When cubic Rb2MgCdF6 (space group Fm-3m, No. 225) is calculated with PET-MAD-S 1.6 (machine-learned potential), the formation energy is -3.16 eV/atom.

We ran r2SCAN meta-GGA on cubic Pd3In (space group Pm-3m, No. 221) (ε_biax = +0.75% in the (111) plane) and found that its density of states within about 0.2 eV of the Fermi level is 0.737 states/eV per atom, its mean Fermi velocity is 3.816 10⁵ m/s, its energy relative to the unstrained cell is 1.425 meV/atom and its mean in-plane stress, positive in tension is 1.863 GPa.

When triclinic Cu2InAlS2Se2 (space group P1, No. 1) is calculated with HISS, the volume is 21.4 Å³/atom.

When hexagonal VAuAl (space group P6_3/mmc, No. 194) is calculated with SevenNet-l3i5 (machine-learned potential) (remark: not the ground state), the bulk modulus is 157 GPa.

When trigonal CsNaSn2Sb2 (space group P-3m1, No. 164) is calculated with LAK, the density of states within about 0.2 eV of the Fermi level is 0.464 states/eV per atom.

We ran DFT (PBEsol) on tetragonal Zr3NbAg2 (space group P4/mmm, No. 123) and found that its volume is 19.6 Å³/atom.

When trigonal Ti3VC2Ga2 (space group P3m1, No. 156) is calculated with DFT (PBEsol), the bulk modulus is 158 GPa.

We ran HSE06 hybrid DFT on tetragonal YZn2Ge (space group P4/mmm, No. 123) and found that its bulk modulus is 72 GPa.

When trigonal In5AlSb4As2 (space group P3m1, No. 156) is calculated with PET-MAD-S 1.6 (machine-learned potential), the bulk modulus is 48 GPa.

We ran PET-OMat-S (machine-learned potential) on tetragonal MgZrZn6 (space group P4/mmm, No. 123) and found that its bulk modulus is 73 GPa.

We ran HSE06 hybrid DFT on triclinic Hf2Pt2ZnHg (space group P-1, No. 2) and found that its density of states within about 0.4 eV of the Fermi level is 0.292 states/eV per atom.

When triclinic AgCdVSO3 (space group P1, No. 1) is calculated with r2SCAN meta-GGA, the shear modulus (Hill average) is 9.35 GPa, the Young's modulus (Hill average) is 25.28 GPa, the Poisson's ratio (Hill average) is 0.352, the longitudinal speed of sound in a polycrystal is 2.969 km/s and the transverse speed of sound in a polycrystal is 1.420 km/s.

We ran r2SCAN meta-GGA on monoclinic Ba2AlGa3Se8 (space group Pm, No. 6) and found that its formation energy is -1.35 eV/atom.

When FrYSe2 (space group R-3m) (+0.8% uniaxial strain along [11-20]) is calculated with PET-MAD-S 1.6 (machine-learned potential) (remark: without LO-TO splitting), the highest zone-center phonon is 187 cm-1.

We ran r2SCAN meta-GGA on GaAl3P2Sb2 (space group P-4m2) (+2% uniaxial strain along [001]) and found that its energy relative to the unstrained cell is 2.206 meV/atom and its uniaxial stress, positive in tension is 1.472 GPa.

We ran DFT (PBEsol) on monoclinic Cs2ThCl4IBr (space group Cm, No. 8) and found that its mean electronic relative permittivity is 3.139 and its long-wavelength refractive index (mean over directions) is 1.772.